Computed values

α-cobalt(II) iodide / r²SCAN+U+rVV10 / volume per atom: 31.3 Å3/atom
P2 Pd3 S2 Se6 (space group #164), at a temperature of 600 K / r²SCAN+rVV10 / median phonon mean free path for heat conduction: 17 nm / median v$_g$ of heat-carrying phonons: 1.4 km s⁻¹ / median heat-carrier lifetime: 11 ps
hafnium disulfide (space group #194) / r²SCAN+rVV10 and r²SCAN / position of the strongest Raman peak: 334 cm^-1 / % of total integrated Raman intensity in the dominant peak: 70 / scattering efficiency of the strongest Raman line: 1600 ×10⁻⁹ per cm per sr / total Raman scattering efficiency S: 2300 ×10⁻⁹ per cm per sr / average high-frequency dielectric constant ε$_∞$: 6.67 [experiment: HfS2 (P-3m1): electronic permittivity = 6.2 (in the basal plane, infrared reflectivity)]
Cd1 Sb2 (space group #98) / r²SCAN+rVV10 (remark: without LO-TO splitting) / highest Γ-point phonon frequency: 181 cm^-1